DFT results

PBEsol run on orthorhombic hafnium tin oxide HfSnO4 (space group Cmmm), +2.4% uniaxial deformation along [100], cell otherwise fixed finished: avg. NN distance r_NN = 2.081 angstrom, shortest bond length from O to its first coordination sphere = 2.077 angstrom, longest center-to-vertex distance in the O coordination polyhedron = 2.128 angstrom
PBE run on trigonal Sn2GeTe3 (space group P-3m1), [1-100], [11-20] shear strain component = +5.4% finished: avg. NN distance r_NN = 3.066 angstrom, shortest bond length from Ge to its first coordination sphere = 2.993 angstrom, longest center-to-vertex distance in the Ge coordination polyhedron = 3.097 angstrom
PBEsol run on cubic potassium bromide KBr (space group Fm-3m), lattice fixed to that of RbBr finished: avg. NN distance r_NN = 3.424 angstrom, mean bond length between the K site and its 6 nearest neighbours = 3.424 angstrom
PBE run on monoclinic PbGeBr4 (space group C2/m), lattice fixed to that of PbGeCl4 finished: avg. NN distance r_NN = 2.888 angstrom, average distance from the Br site to its first coordination shell = 3.133 angstrom
PBE run on rhombohedral nickel tin arsenide NiSnAs2 (space group R3m), +2% uniaxial deformation along [11-20], cell otherwise fixed finished: avg. NN distance r_NN = 2.421 angstrom, shortest bond length from Ni to its first coordination sphere = 2.323 angstrom, longest center-to-vertex distance in the Ni coordination polyhedron = 2.374 angstrom
LDA run on hexagonal CoSb6Se2 (space group P-62m), lattice fixed to that of CoSb6Te2 finished: avg. NN distance r_NN = 2.877 angstrom, mean bond length between the Se site and its 9 nearest neighbours = 3.298 angstrom
rev-vdW-DF2 run on trigonal Ge2As2Te5 (space group P-3m1), +1.6% biaxial strain parallel to (0001), zero out-of-plane strain finished: avg. NN distance r_NN = 2.940 angstrom, shortest bond length from As to its first coordination sphere = 2.878 angstrom, longest center-to-vertex distance in the As coordination polyhedron = 3.055 angstrom
LDA run on TiO2(B), +3% biaxial strain parallel to (001), zero out-of-plane strain finished: avg. NN distance r_NN = 1.871 angstrom, shortest bond length from Ti to its first coordination sphere = 1.770 angstrom, longest center-to-vertex distance in the Ti coordination polyhedron = 2.138 angstrom
PBE run on orthorhombic intermetallic Ru3Ir (space group Pmm2), +4.5% biaxial strain parallel to (001), zero out-of-plane strain finished: avg. NN distance r_NN = 2.756 angstrom, shortest bond length from Ir to its first coordination sphere = 2.760 angstrom, longest center-to-vertex distance in the Ir coordination polyhedron = 2.851 angstrom
PBE run on rhombohedral GaAl6As6Sb (space group R3m), -1.5% biaxial strain parallel to (0001), zero out-of-plane strain finished: avg. NN distance r_NN = 2.478 angstrom, shortest bond length from Al to its first coordination sphere = 2.466 angstrom, longest center-to-vertex distance in the Al coordination polyhedron = 2.574 angstrom
r²SCAN run on tetragonal barium palladium phosphide BaPd2P2 (space group P4/mmm), lattice fixed to that of BaPd2As2 finished: avg. NN distance r_NN = 2.628 angstrom, mean bond length between the P site and its 5 nearest neighbours = 2.444 angstrom
PBE run on tetragonal copper oxide CuO (space group P42/mmc), +1.5% uniaxial deformation along [001], cell otherwise fixed finished: avg. NN distance r_NN = 1.973 angstrom, shortest bond length from Cu to its first coordination sphere = 1.973 angstrom, longest center-to-vertex distance in the Cu coordination polyhedron = 1.973 angstrom
PBEsol run on VReS2Se2, 2D slab finished: avg. NN distance r_NN = 2.378 angstrom, thickness excluding van der Waals radii = 3.156 angstrom, lattice parameter a = 3.151 angstrom, b = 5.476 angstrom, mean bond length between the V site and its 6 nearest neighbours = 2.395 angstrom
PBEsol run on trigonal Pb2SbNbTe6 (space group P-3m1), lattice fixed to that of Ba2SbNbTe6 finished: avg. NN distance r_NN = 2.899 angstrom, mean bond length between the Pb site and its 12 nearest neighbours = 3.819 angstrom
PBEsol run on orthorhombic CdBiS2Cl (space group Pnma), -3% biaxial strain parallel to (100), zero out-of-plane strain finished: avg. NN distance r_NN = 2.589 angstrom, shortest bond length from Cl to its first coordination sphere = 2.644 angstrom, longest center-to-vertex distance in the Cl coordination polyhedron = 2.644 angstrom
PBEsol run on tetragonal ruthenium palladium nickel germanide RuPd2NiGe2 (space group P-4m2), +1% biaxial strain parallel to (001), zero out-of-plane strain finished: avg. NN distance r_NN = 2.435 angstrom, shortest bond length from Ru to its first coordination sphere = 2.429 angstrom, longest center-to-vertex distance in the Ru coordination polyhedron = 2.596 angstrom
r²SCAN run on trigonal hafnium tantalum molybdenum carbide HfTaMoC3 (space group P-3m1), -2.25% uniaxial deformation along [11-20], cell otherwise fixed finished: avg. NN distance r_NN = 2.200 angstrom, shortest bond length from Ta to its first coordination sphere = 2.206 angstrom, longest center-to-vertex distance in the Ta coordination polyhedron = 2.234 angstrom
PBEsol run on cubic calcium boride CaB6 (space group Pm-3m), lattice fixed to that of BaB6 finished: avg. NN distance r_NN = 1.929 angstrom, mean bond length between the Ca site and its 24 nearest neighbours = 3.129 angstrom
PBEsol run on Cs6ZnSnS6 (space group Cm), +2.4% biaxial strain in the (100) plane, other dimensions held finished: avg. NN distance r_NN = 2.797 angstrom, shortest bond length from Sn to its first coordination sphere = 2.396 angstrom, longest center-to-vertex distance in the Sn coordination polyhedron = 2.428 angstrom
PBEsol run on AsSbSTe2, 2D slab, biaxially strained in plane by +3% finished: avg. NN distance r_NN = 2.811 angstrom, thickness excluding van der Waals radii = 6.672 angstrom, shortest bond length from S to its first coordination sphere = 2.696 angstrom, longest center-to-vertex distance in the S coordination polyhedron = 2.696 angstrom
PBE+D3(BJ) run on WMo3S4Se4 (space group P3m1), +5.4% shear strain between [11-20] and [1-100] finished: avg. NN distance r_NN = 2.437 angstrom, shortest bond length from S to its first coordination sphere = 2.385 angstrom, longest center-to-vertex distance in the S coordination polyhedron = 2.437 angstrom
PBEsol run on tetragonal zinc iron oxide ZnFe2O4 (space group I41/amd), lattice fixed to that of CdFe2O4 finished: avg. NN distance r_NN = 2.035 angstrom, mean bond length between the Zn site and its 4 nearest neighbours = 2.056 angstrom
PBEsol run on orthorhombic ordered Ge0.25Si0.75O2 (space group Immm), [010], [100] shear strain component = +2.25% finished: avg. NN distance r_NN = 1.776 angstrom, shortest bond length from Si to its first coordination sphere = 1.747 angstrom, longest center-to-vertex distance in the Si coordination polyhedron = 1.867 angstrom
PBEsol run on CrGeTe3, 2D slab finished: avg. NN distance r_NN = 2.584 angstrom, thickness excluding van der Waals radii = 3.401 angstrom, lattice parameter a = 6.788 angstrom, mean bond length between the Ge site and its 4 nearest neighbours = 2.548 angstrom
PBEsol run on trigonal ordered Cd0.5Zn0.5Se (space group P3m1), [1-100], [0001] shear strain component = +4.5% finished: avg. NN distance r_NN = 2.491 angstrom, shortest bond length from Zn to its first coordination sphere = 2.441 angstrom, longest center-to-vertex distance in the Zn coordination polyhedron = 2.499 angstrom
PBE run on MgGeSn2N4 (space group C2), +4.5% shear strain between [001] and [010] finished: avg. NN distance r_NN = 2.041 angstrom
PBEsol run on orthorhombic zirconium hafnium niobium nitride ZrHfNbN3 (space group Imm2), lattice fixed to that of ZrTiNbN3 finished: avg. NN distance r_NN = 2.176 angstrom, mean bond length between the Hf site and its 6 nearest neighbours = 2.171 angstrom
PBEsol run on ordered PdSe0.5Te0.5, 2D slab finished: avg. NN distance r_NN = 2.504 angstrom, thickness excluding van der Waals radii = 2.744 angstrom, lattice parameter a = 4.271 angstrom, mean bond length between the Pd site and its 8 nearest neighbours = 2.780 angstrom
r²SCAN run on monoclinic indium gallium aluminum nitride In4GaAlN6 (space group Cm), -3.6% uniaxial deformation along [100], cell otherwise fixed finished: avg. NN distance r_NN = 1.973 angstrom, shortest bond length from Ga to its first coordination sphere = 1.925 angstrom, longest center-to-vertex distance in the Ga coordination polyhedron = 1.950 angstrom
PBE run on MgZn3O4 (space group I-42m), +3% biaxial strain in the (100) plane, other dimensions held finished: avg. NN distance r_NN = 2.032 angstrom, shortest bond length from O to its first coordination sphere = 2.028 angstrom, longest center-to-vertex distance in the O coordination polyhedron = 2.043 angstrom
r²SCAN run on cubic Laves phase Au2Pb, biaxially strained by -1.6% in the (001) plane finished: avg. NN distance r_NN = 2.964 angstrom, shortest bond length from Pb to its first coordination sphere = 3.294 angstrom, longest center-to-vertex distance in the Pb coordination polyhedron = 3.471 angstrom
r²SCAN run on tetragonal intermetallic Nb2RuCu (space group P4/mmm), -3% uniaxial deformation along [001], cell otherwise fixed finished: avg. NN distance r_NN = 2.693 angstrom, shortest bond length from Cu to its first coordination sphere = 2.691 angstrom, longest center-to-vertex distance in the Cu coordination polyhedron = 3.007 angstrom